BeAl2SiO6 (C2, monoclinic)
functional: r2SCAN+rVV10
density: 3.65 g/cm³
energy above competing phases: 50 meV/atom
cohesive energy: 6.50 eV/atom

LiTa6Nb12C15S6 (P-31m, trigonal)
functional: r2SCAN
density: 8.27 g/cm³
energy above competing phases: 37 meV/atom
cohesive energy: 7.28 eV/atom
states at Fermi level: 0.29 per eV per atom

scandium titanium antimonide (ScTiSb) (Pnma, orthorhombic)
functional: r2SCAN+rVV10
density: 5.67 g/cm³
energy above competing phases: 32 meV/atom
cohesive energy: 4.78 eV/atom
states at Fermi level: 0.17 per eV per atom

potassium arsenide (K5As4) (C2/m, monoclinic)
functional: r2SCAN+rVV10
density: 2.91 g/cm³
energy above competing phases: -10 meV/atom
cohesive energy: 2.46 eV/atom
states at Fermi level: 0.20 per eV per atom

Sr2CoGeO6 (P4/mmm, tetragonal)
functional: r2SCAN
density: 6.08 g/cm³
energy above competing phases: 105 meV/atom
cohesive energy: 5.10 eV/atom
states at Fermi level: 0.27 per eV per atom

Hf3Ge2As4 (Pnma, orthorhombic)
functional: r2SCAN+rVV10
density: 9.84 g/cm³
energy above competing phases: 29 meV/atom
cohesive energy: 5.28 eV/atom
states at Fermi level: 0.26 per eV per atom

Ir2AgP2Cl (P4/nmm)
functional: r2SCAN
density: 8.19 g/cm³

Cs2La2ThTi2O10 (I4/mmm, tetragonal)
functional: r2SCAN
density: 6.22 g/cm³
energy above competing phases: 52 meV/atom
cohesive energy: 6.46 eV/atom